DFT results

DFT (PBE) predicts that In substituting for Sn in Cu3Sn in P63/mmc (1 in 6) has a lattice constant a of 5.597 Å, a lattice constant c of 4.314 Å, a mean distance from the doped site to its 12 nearest neighbours of 2.781 Å and a change in volume per atom of -0.086 %. DFT (r2SCAN) predicts that a sheet of GaSe has an ionization energy of 6.11 eV.